Compound; Symmetry; Functional; Remark; Mixing energy relative to BaCdPCl and BaCdPBr in the R3m structure [meV atom⁻¹]
ordered BaCdPBr₀.₅Cl₀.₅; Pm; LDA; doubtful: it includes the strain energy of another functional's geometry; 2.008